First-principles data

Compound & Space group & Method & Volume [Å^3/atom] \\
\hline
Ba2La2Cu13 & R-3m & r2SCAN meta-GGA & 21.9 \\
AlInTe$_{2}$ & P6$_{3}$mc & r2SCAN+rVV10 & 33.3 \\